Simulation summary

Task: estimate the PW91 result for Ta4Nb2N3 [C2/m].
Answer: density of states within about 0.2 eV of the Fermi level 0.383 states/eV per atom

Q: What does PBEsol give for Bi2O2Te [I4/mmm]?
A: The density of states within about 0.2 eV of the Fermi level is 0.054 states/eV per atom.

Q: What does PBEsol give for a 2D sheet of SnCuO2 (remark: doubtful)?
A: The density of states within about 0.2 eV of the Fermi level is 0.266 states/eV per atom.

Task: estimate the PBE result for CoBC [P-6m2] (at p = 1.5 GPa).
Answer: density of states within about 0.2 eV of the Fermi level 1.004 states/eV per atom, mean Fermi velocity 1.941 10⁵ m/s, spin polarisation near the Fermi level -86.56 % and largest spin moment on one atom 1.570 μB